monoclinic HfO2 in P21/c, C on O's site next to Zr on Hf's site, charge +1, spin 1/2, on the O site with 3 Hf at a mean 2.08 Å, about C1 symmetry, nucleus: C with 1 O at 1.45 Å, 1 Zr at 2.14 Å and 1 Hf at 2.21 Å, part of the defect and with the most spin | r2SCAN on HSE06 geometries | integrated spin magnetization in the atom's Voronoi volume: 0.709 electrons
OH-terminated α-cristobalite SiO$_2$(101) with 4.9 single Si-OH groups per nm², band of the torsion of OH bonded to Si (one mode per cell) at the reacting site before the step Hf-O-H* + ZrCl4 → Hf-O-ZrCl3* + HCl (earlier: HfCl4 binds at O-H and loses Cl as HCl, then H2O replaces the grafted group's Cl with OH, releasing HCl (three times)), 1.6 nm² supercell | r2SCAN+rVV10 (remark: such values missed their lab check in r2SCAN+rVV10) | wave number (harmonic): 814 cm⁻¹
O diffusion from a deeper to a shallower site at Al/Ir-terminated IrAl(110), O_sub → O_ads between lowest-energy sites, starting depth ≤ 2.15 Å, weakest-bound of 3 adatoms per cell (5.9 nm⁻²), the rest coadsorbed | BEEF-vdW + harmonic transition-state theory on rescaled rev-vdW-DF2 geometries and vibrations (remark: not checked against measurements; metastable, as a structure with another adatom moved lies lower; rough, as the saddle is mainly a motion of other atoms; the saddle leads to a state with another adatom moved) | rate constant at 200 °C expressed as log₁₀(k/s⁻¹): 12.5 | rate constant at 300 °C expressed as log₁₀(k/s⁻¹): 12.6 | rate constant at 400 °C expressed as log₁₀(k/s⁻¹): 12.7
a-In-Zn-O (cation ratio In:Zn = 1:2), In atom (bonded to 5 O; 3.85 Å from the defect) at an O vacancy holding one H (charge +1; as H on metal; the missing O was bonded to 2 In and 1 Zn; nearest metals Zn at 1.8 Å, In at 2.0 Å, In at 2.3 Å, In at 3.2 Å and Zn at 3.5 Å) | HSE06 on r2SCAN geometries (remark: such values missed their lab check, which had only other elements; a learned potential made the glass) | nuclear quadrupole interaction constant C_Q(¹¹⁵In): 172 MHz
adsorbate-free In$_2$O$_3$(111) in the bixbyite structure, O atom (bonded to H and C; donating an H bond to O) of intact adsorbed acetic acid, coverage 0.56 × 10¹⁴ cm⁻² | HSE06 ΔSCF on r2SCAN+rVV10 geometries (remark: not checked against measurements; at best metastable, as a reacted form is lower) | O 1s binding energy shift relative to O bonded to H and C in gas-phase AcOH: -3.17 eV
gas-phase protolysis Ru(MeCp)2 + HCOOH → Ru(HCOO)(MeCp) + MeCpH, MeCpH: 1-methylcyclopentadiene | transition-state theory with Eckart tunneling on PBE0-D3(BJ)//ωB97X-D3(BJ) (remark: the same calculation in ωB97M-V missed its lab check on rates) | log10 k$_{HPL}$ at 100 °C (k in cm³/molecule/s): -38.3 | log10 k$_{HPL}$ at 200 °C (k in cm³/molecule/s): -33.1 | log10 k$_{HPL}$ at 300 °C (k in cm³/molecule/s): -29.8 | log10 k$_{HPL}$ at 400 °C (k in cm³/molecule/s): -27.4
Ru$_2$Al$_3$ in I4/mmm, no. 139, C at a vacancy of Al near Al on Ru's site | LAK + defect scattering theory (remark: not checked against measurements) | orientationally averaged specific residual resistivity (dilute limit): 49.3 μΩ cm per at.%
Ti2AlN in P63/mmc, interstitial O, under 1 bar of O2, if no compound forms | PBEsol on rescaled r2SCAN geometries (remark: not checked against measurements; beyond the dilute limit, so only a formal value) | base-10 logarithm of the solid solubility of oxygen at 100 °C in atoms per matrix atom: 43.2 | base-10 logarithm of the solid solubility of oxygen at 400 °C in atoms per matrix atom: 21.6 | base-10 logarithm of the solid solubility of oxygen at 800 °C in atoms per matrix atom: 11.6
diamond cubic Si in Fd-3m, Zn on Si's site next to interstitial Ni, charge 0, spin 1, about C3v symmetry, nucleus: Si with 4 Si at 2.36 to 2.37 Å, 2.97 Å from the atom with the most spin, mean of 3 alike | r2SCAN on HSE06 geometries (remark: the ground state is unsure; the isotropic part lacks core polarization) | A$_{iso}$(²⁹Si): -10.2 MHz | ²⁹Si anisotropic hyperfine parameter b (with A∥ = a + 2b): -0.66 MHz
Sn replacing Si at the (131) twin boundary of C54-type TiSi$_2$, 1.37 solutes/nm², a < b < c setting | r²SCAN | d$_{min}$(Sn-Si): 2.66 angstrom | d$_{min}$(Sn-Ti): 2.70 angstrom | Bader charge of the Sn solute: -0.16 e | change in grain boundary normal expansion with respect to the clean boundary: 0.12 angstrom
amorphous InGaZnO4 with 6.9 OH per nm², band of the symmetric C-H stretch of CH3 bonded to Si (the lower in wavenumber of 2 such; one mode per cell) at the reacting site after the step O-H* + O-SiMe2(NMe2)* → (O)2SiMe2* + HNMe2 (earlier: SiMe2(NMe2)2 binds at O-H and loses NMe2 as HNMe2), 1.2 nm² cell | GGA-PBEsol (remark: such values missed their lab check in r2SCAN+rVV10; one small patch, and a learned potential made the glass; the product may have lower forms) | wave number (harmonic): 2918 cm⁻¹
4H-SiC in P63mc, Be on Si's site next to Cl on C's site, in its lowest form at each charge | DD-r2SCAN (remark: not checked against measurements) | relaxation volume in charge state -1 with the Fermi level at the valence band maximum: 9.4 Å^3 | relaxation volume for q = -1, E$_F$ at the CBM: 8.9 Å^3 | dΔE_f/dε for (001) in-plane biaxial strain (positive in tension), q = -1, ε$_F$ = 0 at the VBM: -236 meV/% | lowest slope of formation energy vs. tensile strain among defect orientations, uniaxial stress along [100], charge -1, Fermi level at the valence band maximum: -113 meV/% | upper limit over orientations of the formation energy vs. tensile strain slope, uniaxial stress along [100], charge -1, Fermi energy at the valence band edge: -64 meV/%
reaction [TaO(OH)$_3$(H$_2$O)$_2$] + C$_6$H$_{15}$NO$_3$ ⇌ [Ta(C$_6$H$_{12}$NO$_3$)(OH)$_2$] + 4 H$_2$O in aqueous solution, ligand, in any protonation state: triethanolamine | r2SCAN-D4/SMD//B3LYP-D4 with 12 explicit outer waters (remark: not checked against measurements, and ωB97M-V/SMD's mean absolute error on binding constants is 2.5 log units) | base-10 logarithm of the equilibrium constant at 25 °C: 9.1
amorphous Ga-Zn oxide (Ga:Zn = 1:1), O atom (of a hydroxyl; neighbours Ga at 1.89 Å (which has 4 O), Ga at 1.92 Å (4 O); H at 0.982 Å; 0.98 Å from the defect) at interstitial H (charge +1; as a hydroxyl; nearest metals Ga at 2.4 Å, Ga at 2.5 Å, Ga at 2.6 Å, Zn at 2.9 Å and Zn at 3.1 Å) | r2SCAN ΔSCF (remark: a learned potential made the glass; includes a lasting rearrangement of the glass; without the cell's charged background, about 0.2 eV higher per unit of positive charge) | oxygen 1s core-level binding energy minus its mean value in the film without defects: 1.88 eV
AlH$_3$(N(CH$_3$)$_3$) on NiAl(100) terminated by aluminum | RPBE//rev-vdW-DF2 (remark: the same calculation in rev-vdW-DF2 missed its lab check) | surface binding energy of the adsorbate, E$_b$ (negative if bound): -1.94 eV | reaction energy to form it from solid aluminum and gaseous CH$_4$, NH$_3$ and H$_2$: 1.43 eV
hcp Ru (11-22)[1-100] symmetrical tilt grain boundary containing Sn, solute coverage 1.06 atoms/nm² | r²SCAN (remark: this method missed its lab check) | segregation energy at the most stable site, relative to the most stable site in bulk Ru (negative = bound): -0.56 eV
HZO in Pc, no. 7, O$_{\mathrm{i}}$ center, μ$_{tot}$(q = +2) = 0 μB, μ$_{tot}$(q = +1) = 1 μB, q = +1 in a metastable atomic configuration | DD-r2SCAN (remark: one charge is never the lowest (negative U); such values missed their lab check) | classical (Franck-Condon) emission energy for radiative electron capture at charge +2: 0.76 eV
decomposition of *Ir(CH$_2$CHCH$_2$)$_3$ to *Ir(CH$_2$CHCH$_2$)$_2$ and *CH$_2$CHCH$_2$ on CO-modified Ir(211) (CO coverage 7.7 nm⁻²), 1.82 nm² surface supercell | harmonic transition-state theory on r2SCAN+rVV10//rev-vdW-DF2 (remark: the same calculation in rev-vdW-DF2 missed its lab check on clean surfaces' barriers; any barrier to entering the layer is left out; may be too fast, as any rise to the separated fragments isn't counted) | log10 of the reactive sticking probability at 300 °C, assuming no blocking by the layer: 0.0
Al2O3 on Al0.25Ga0.75N(0001), N atom (bonded to 2 Ga at 1.87 to 1.98 Å and 2 Al at 1.92 to 1.94 Å; 3.3 Å from the defect's centre; 4.1 Å into the Al0.25Ga0.75N from the interface at the Ga face (0001) of Al0.25Ga0.75N) at an N vacancy (charge +3; 4.0 Å into the Al0.25Ga0.75N from the interface at the Ga face (0001) of Al0.25Ga0.75N) in a stack | r2SCAN ΔSCF on HSE06 geometries (remark: atoms' shifts narrowly missed their lab check; one small model of the interface; the glass has partly ordered) | N 1s core-level shift relative to the mean binding energy inside defect-free Al$_{0.25}$Ga$_{0.75}$N: 1.29 eV
boron nitride in F-43m, no. 216, Si$_{\mathrm{B}}$–v$_{\mathrm{N}}$ pair, charge -1, spin 1/2, about C1 symmetry, nucleus: B with 3 N at 1.54 to 1.62 Å and 1 Si at 2.00 Å, 2.72 Å from the atom with the most spin | r2SCAN on HSE06 geometries | ¹¹B nuclear quadrupole coupling eQV_zz/h: -2.30 MHz | integrated spin magnetization in the atom's Voronoi volume: 0.059 electrons
metallic rhodium in Fm-3m, no. 225, H atom adsorption on the (111) surface, hcp-hollow adsorption of H midway between close-packed steps (type B, triangular microfacet), 3-fold coordinated by terrace Rh, H–H spacing 8.0 Å in the step direction, unreconstructed vicinal (332) with 12.3 Å terraces | GGA-PBEsol | z − z(unrelaxed terrace): 0.92 angstrom | shortest H-Rh interatomic distance: 1.84 angstrom
gas-phase dissociative electron attachment e⁻ + VCl3(NMe2) → VCl3 + NMe2⁻ | CCSD(T)//ωB97X-D3(BJ) (remark: not checked against measurements; some of this molecule's thresholds have a large triples correction; spin-contaminated) | reaction threshold energy from thermochemistry at 0 K: 2.52 eV
a single Sb adatom on monolayer WSe2 | GGA-PBEsol (remark: not checked against measurements; a closer site of lower spin may have been missed) | adsorption energy referenced to the isolated gas-phase atom (negative if bound): -0.240 eV
HfSi(210) surface reaction SiF$_2$I* → SiF$_2$* + I* (Si-terminated slab, cell edges b < c < a) | rev-vdW-DF2 (remark: this method missed its lab check) | forward activation barrier from the adsorbed reactant: 0.08 eV
surface Al(C$_2$H$_5$)$_3$ splitting into Al(C$_2$H$_5$)$_2$ and C$_2$H$_5$, all adsorbed, on Al/Sc-terminated Al$_3$Sc(111) precovered with 2.5 acac per nm², 2.03 nm² cell, acac: acetylacetonate | rev-vdW-DF2 (remark: this method missed its lab check on clean surfaces' barriers; the layer rearranges into a higher form than its reference, and a lower one may exist; the clean surface's cell may differ in width) | E$_{TS}$(covered) − E$_{TS}$(clean), both relative to the gas phase: 0.67 eV
gaseous ZrCl3(SMe), name: trichloro(methanethiolato)zirconium | binary-encounter-Bethe (BEB) theory on G0W0 levels//ωB97X-D3(BJ) (remark: not checked against measurements) | total electron impact ionisation cross-section at 12 eV: 0.486 Å² | total electron impact ionisation cross-section at 15 eV: 3.36 Å² | total electron impact ionisation cross-section at 20 eV: 8.62 Å² | total electron impact ionisation cross-section at 30 eV: 15.4 Å² | total electron impact ionisation cross-section at 50 eV: 20.4 Å² | total electron impact ionisation cross-section at 70 eV: 21.2 Å²
cubic gallium(III) arsenide, N$_{\mathrm{As}}$–v$_{\mathrm{Ga}}$ pair, charge -3, C3v symmetry, local vibrational mode: the 2nd highest of 2 | PBEsol at r2SCAN's lattice | vibrational wavenumber in the harmonic approximation using a cell with 64 sites and a single k point: 300 cm⁻¹
(0001) surface of β-Si$_3$N$_4$ with NH$_2$ and NH coverages of 6.0 and 6.0 nm⁻², Co atom (in C2CoNO3; bonded to N and 2 C, and to N of the surface) of the adsorbed product of the step Co(CO)3(NO) → Co(CO)2(NO)* + CO, coverage 0.67 × 10¹⁴ cm⁻² | r2SCAN ΔSCF on r2SCAN+rVV10 geometries (remark: not checked against measurements; the product may have lower forms; less sure for a transition metal in a compound) | ΔBE_i(Co 2p3/2) vs. gas-phase Co(CO)$_3$(NO), Co bonded to N and 3 C: -2.22 eV
substitutional Ti–V_Al pair diffusion along the Σ3 (112)[1-10] symmetric tilt grain boundary in CsCl-type RhAl | r²SCAN (remark: not checked against measurements) | E$_{seg}$ relative to the same defect in bulk RhAl (negative = bound): -0.04 eV
pristine cobalt (0001) substrate, surface Co atom (bonded to 9 Co, and to Cl of the adsorbate; 0.1 Å above the adsorbate-free surface's top heavy atom; one of 4 alike) beside intact adsorbed HfCp2Cl2, coverage 1.19 × 10¹⁴ cm⁻² | PBEsol ΔSCF on r2SCAN+rVV10 geometries (remark: its lab check passed, but had no case like this; about the mean of a spin-split line) | E$_B$(Co 2p3/2) − E$_B$(substrate Co 2p3/2): -0.23 eV
heavily doped BP (F-43m) with 1.56% substitution of P by Se ([Se] = 6.7×10²⁰ cm⁻³), periodic neutral impurities, r2SCAN lattice of the undoped host, spin-orbit coupling neglected | LAK on r2SCAN geometries (remark: the same calculation in HSE06 missed its lab check) | Fermi energy measured from the top of the valence band: 1.926 eV | optical effective mass of the conduction electrons: 0.387 mₑ | unscreened plasma frequency: 1.54 eV
alpha-Al2O3 in R-3c, C on Al's site next to Y on Al's site, charge -1, atom: Y with 7 O at 1.97 to 2.88 Å, part of the defect | PBEsol ΔSCF on r2SCAN geometries (remark: such values missed their lab check, which had only other elements) | Y 3d core-level shift with respect to Y_Al in the 0 charge state: -0.55 eV